Simulation summary

Si(100)(2×1) with 0.5 ML OH and 0.5 ML H paired on each dimer, with OH confined to one side of the row, O atom (in a molecule with no bond to the surface; bonded to H and C; accepting an H bond from O, donating an H bond to O) of intact adsorbed MeOH, coverage 0.85 per nm² / r2SCAN ΔSCF on r2SCAN+rVV10 geometries (remark: not checked against measurements) / core-level O 1s binding-energy shift (relative to O bonded to H and C in gaseous MeOH): -1.74 eV / initial-state part of the O 1s shift (relative to O bonded to H and C in gaseous MeOH): 0.23 eV / final-state (screening) part of the O 1s shift (relative to O bonded to H and C in gaseous MeOH): -1.97 eV
clean TiN(100) surface, reaction Ru(chd)(CO)3 → Ru(chd)(CO)2* + CO* (Ru(chd)(CO)3 = tricarbonyl(1,3-cyclohexadiene)ruthenium) at a full inhibitor layer of butanal (bound by butanal → C4H7O* + ½ H2; 5.6 per nm²), 1.78 nm² cell, gas at 10 Pa / transition-state theory on rev-vdW-DF2//r2SCAN+rVV10 (remark: not checked against measurements; a structure isn't fully relaxed; from a constrained structure, not a true saddle; its electronic state is in doubt; with estimated vibrations) / log10 of the rate constant of the reaction from the adsorbed state in s⁻¹ (250 °C): -42.2
the gas-phase reaction Hf(CH3O)(MeCp)2(CH3) + Si(OH)(NH2)3 → Hf(OSi(NH2)3)(MeCp)2(CH3) + CH3OH, second reactant: a molecular model of a silanol on nitride; surface modeled: silicon nitride / ωB97M-V//ωB97X-D3(BJ) / Eckart tunneling factor at the highest transition state (100 °C): 1 / Eckart tunneling factor at the highest transition state (200 °C): 1 / Eckart tunneling factor at the highest transition state (300 °C): 1 / Eckart tunneling factor at the highest transition state (400 °C): 1
amorphous phase of In-Ga-Zn-O with 3:1:2 cation stoichiometry, O atom (bonded to 3 In and 1 Zn at 2.09 to 2.29 Å), defect-free, quenched sample 7 / DFT-r2SCAN (remark: such values missed their lab check; a learned potential made the glass; the sign means little, as η is near 1) / quadrupole coupling C_Q of ¹⁷O: -2.20 MHz / field-gradient asymmetry η: 0.96
a-InGaZnO4 (low density, 5.53 g/cc), In atom (bonded to 5 O; 3.47 Å from the defect) at interstitial H (charge -1; as H on metal; nearest metals Ga at 1.6 Å, Zn at 2.0 Å, Ga at 2.6 Å, Zn at 3.1 Å and In at 3.2 Å) / DFT-r2SCAN (remark: not checked against measurements; a learned potential made the glass; usually not the lowest form at this charge; without the cell's charged background, about 0.2 eV higher per unit of positive charge; with the core hole its sign may differ) / initial-state In 1s binding-energy shift (relative to its element's mean in the defect-free film): 0.13 eV / initial-state In 1s binding-energy shift (relative to the same atom without the defect): 0.01 eV
α-cristobalite SiO2(101) surface with a single-silanol density of 4.9 nm⁻², reaction O-H* + MoO2Cl2 → O-MoO2Cl* + HCl at a full inhibitor layer of (dimethylamino)trimethylsilane (bound by SiMe3(NMe2) + H* → SiC3H9* + C2H7N; 2.5 per nm²), 1.63 nm² cell, gas at 10 Pa / transition-state theory on HSE06-D3(BJ)//r2SCAN+rVV10 (remark: not checked against measurements; with estimated vibrations) / log10 of the net rate per site in s⁻¹, ignoring competing reactions (250 °C): -6.7 / log10 of the net rate per site in s⁻¹, ignoring competing reactions (400 °C): -5.6 / log10 of the net rate per site in s⁻¹, ignoring competing reactions (550 °C): -4.9
atomic C adlayer on the Mo/Si-terminated (110) surface of tetragonal MoSi2, 1.25 nm² cell / optB88-vdW//rev-vdW-DF2 (remark: not checked against measurements; the surface itself rearranges; at best metastable in rev-vdW-DF2; may be far too high, as forms that rebuild the surface were set aside) / mean formation energy per adsorbate (9.6 per nm², against CH4(g) and H2(g)): 2.39 eV
Si-Br hydrolysis of Si(SiH3)3-Br by H2O (halogen-etched Si cluster model, aqueous), 3 further explicit waters, in pure water, an alternative to the lowest path found, direct path with no adduct / DLPNO-CCSD(T)/CBS//B3LYP-D4 plus ωB97M-V/SMD solvation (remark: this method missed its lab check; rough, as a constrained structure stands in for a saddle) / Gibbs energy barrier at 25 °C (largest rise from the reactants or any minimum reached first): 30.8 kJ/mol
amorphous Ga2O3, Ga atom (neighbours O at 1.87, 1.89, 1.89 and 2.01 Å; nearest metal Ga at 2.86 Å; 1.73 Å from the defect) at an O vacancy (charge +1; the missing O was bonded to 3 Ga; nearest metals Ga at 1.7 Å, Ga at 1.9 Å, Ga at 2.4 Å, Ga at 3.3 Å and Ga at 3.6 Å) / HSE06 on r2SCAN geometries (remark: a learned potential made the glass; this form is never the stable one in HSE06) / net s spin on the atom (in its PAW sphere): 0.051 electrons / net p spin on the atom (in its PAW sphere): 0.055 electrons / net d spin on the atom (in its PAW sphere): 0.015 electrons
gas-phase reaction Al(MeCp)Cl2 → AlHCl2 + cyclo[C(CH2)CHCHCHCH] / ωB97M-V//PBE0-D3(BJ) (remark: not checked against measurements) / reaction enthalpy at 298 K: 210.9 kJ/mol
a single Zn adatom on monolayer WSe2, unreacted with the surface / r2SCAN+rVV10 (remark: this method missed its lab check) / binding energy against the free atom (positive if bound): 0.18 eV
SiHOH* dissociation into OH* and SiH* on Mo(110) / r2SCAN+rVV10//rev-vdW-DF2 (remark: the same calculation in rev-vdW-DF2 missed its lab check) / activation barrier from the adsorbed reactant: 0.75 eV
wurtzite-structure ZnO with 50% of its cation sites occupied by Mg, (0001) film at 0% biaxial strain, one quasi-random Zn24Mg24O48 cell, single domain / DFT-PBEsol (remark: the same calculation in r2SCAN+rVV10 missed its lab check) / piezoelectric constant d33,f of a clamped film (along its normal): 8.50 pm/V
wurtzite GaN (P63mc), interstitial H, charge -1, atom: Ga with 1 H at 1.82 Å and 4 N at 1.97 to 2.03 Å, 1.8 Å from the defect / PBEsol ΔSCF on r2SCAN geometries (remark: such values missed their lab check, which had only other elements) / core-level Ga 2p binding-energy shift (relative to the perfect crystal): -0.72 eV
metal-ferroelectric-metal stack of (001)-oriented P4mm PbTiO3 and Pt(001) electrodes at zero bias, 17 cation planes thick, ending in TiO2, fcc Pt strained to fit the film, abrupt single-domain model, with Hf in place of all the outermost cations at its top interface, polarized toward the top interface / LDA on r2SCAN+rVV10 geometries (remark: not checked against measurements) / out-of-plane electric field in the film (negative if it opposes the polarization): 1.6 MV/cm
wurtzite-structure Al0.83Sc0.17N with 8.33% of its cation sites occupied by Y, stress-free, one quasi-random Al36Sc8Y4N48 cell, uniform polarization reversal through the layered hexagonal structure / DFT (LDA) (remark: not checked against measurements) / switching barrier: 110.9 meV per formula unit / energy of the reversed state relative to the start, with the dopants left in place: 3.7 meV per formula unit